DFT results

Within transition-state theory on RPBE//r2SCAN+rVV10, the etch step (*Si)3SiH + HF(g) + NH3(g) → (*Si)3SiF + H2(g) + NH3(g) (HF replacing H, with NH3 as the proton's relay) on Si(111) covered by 1 ML H (one per top Si atom) (periodic surface cell, 1.15 nm² in area) (remark: r2SCAN+rVV10 missed its lab check on barriers) is found to have a log10(k/s⁻¹) from the adsorbed state at 25 °C of -6.1 and a log10(k/s⁻¹) from the adsorbed state at 250 °C of 1.2.

Within transition-state theory on r2SCAN+rVV10, the reaction O-SiH3* + H2O2 → O-SiH2(OOH)* + H2 (co-reactant's ligand exchange; following O-H* + SiH3(NiPr2) → O-SiH3* + HNiPr2; the grafted Si is bonded to one O of the surface) on α-cristobalite SiO2(101) with 4.9 single silanols per nm² (1.63 nm² cell) (remark: this method missed its lab check on barriers; a lower path may exist) is found to have a log10(k/s⁻¹) from the adsorbed state at 300 °C of 1.5 and a log10(k/s⁻¹) from the adsorbed state at 400 °C of 2.9.

Within transition-state theory on rev-vdW-DF2//r2SCAN+rVV10, the reaction Si-H* + SiH2Cl2 → Si-SiH2Cl* + HCl (ligand exchange on a hydrogen-ended surface) on Si₀.₅Ge₀.₅(100)-(2×1):H surface (one H per dimer atom) (slab model with a 1.22 nm² lateral cell) (remark: not checked against measurements; one random arrangement of the alloy) is found to have a log10(k/s⁻¹) from the adsorbed state at 300 °C of -1.8 and a log10(k/s⁻¹) from the adsorbed state at 400 °C of 0.4.